DFT results

Within a mean-field microkinetic model on r2SCAN+rVV10//rev-vdW-DF2 (worse than guessing on published processes), the CoCl2(TMEDA)/SiH3N(CH3)2 thermal ALD process for CoSi on CoSi(100) with mixed Co/Si termination (doses: 10 Pa for 2 s then 100 Pa for 10 s, with 5 s purges, tmeda: tetramethylethylenediamine) (remark: this model missed its lab check; growth from the precursor alone may be false; the precursor already loosens a ligand as it lands; the model has no sink for the precursor's carbon, so any that stays limits growth; some by-products' volatility is assumed; the slab's lower magnetic state isn't used; no growth of CoSi; that may be false, as this functional puts deposition too far uphill) is found to have a net Co growth per cycle (100 °C) of 0.00 atoms/nm² and a net Si growth per cycle (100 °C) of 0.00 atoms/nm².